Computed values

As measured, Co (hcp, P63/mmc) has a work function of 5 eV. Within PBEsol, the (31̄2̄0) face of hexagonal Co (cobalt) (P6₃/mmc) (miscut from (101̄0), no reconstruction, short first interlayer spacing on the terrace, lowest-energy step-edge termination (PBEsol), minimum coordination number 7 at Co) (remark: not checked against measurements) is found to have a work function of 4.58 eV.